Computed values

With r²SCAN+rVV10, we obtain for Ca3WO6 in R-3 a net moment of 0.00 μB/atom. Calculations on cupric chromate in Cmcm, no. 63 with r²SCAN+U yield a volume of 11.8 Å³/atom.